Computed values

At the RPBE level, CdI2-type iridium ditelluride shows a N(E) within ~0.2 eV of E_F of 0.687 states/eV per atom and a mean Fermi velocity ⟨v_F⟩ of 4.547 10⁵ m/s. At the DFT-PBEsol level, gallium aluminum phosphide (GaAl4P5) in Cm (+2% biaxial strain in the (001) plane) shows a volume per atom of 21 A^3/atom.